Simulation summary

Formula, Symmetry, System, Theory, Remark, me* [m_e]
triclinic H2 In2 S1 Se1, P-1, superlattice with 2/2 periodicity, LDA, -, 0.24
monoclinic Al2 Cu1 Li1 S2 Se2, C2, superlattice with 1/1 periodicity, r²SCAN, -, 0.33
tetragonal Al2 La1 O6 Sc1, P4/mmm, superlattice with 2/2 periodicity, r²SCAN, -, 0.95
monoclinic ordered CaMgTa₀.₅Nb₀.₅N₃, C2, superlattice with 1/1 periodicity, GGA-PBEsol, -, 0.55
AlGaSSe2, Pmm2, 2 + 2 superlattice, GGA-PBEsol, doubtful, 0.25
orthorhombic Al2 In1 P1 Sb2, Imm2, -, HSE, doubtful, 0.21
monoclinic ordered Cs₀.₇₅Rb₀.₂₅SnSb, Cm, -, r²SCAN, -, 0.16
CsBaSb, P4/nmm, -, GGA-PBEsol, -, 0.26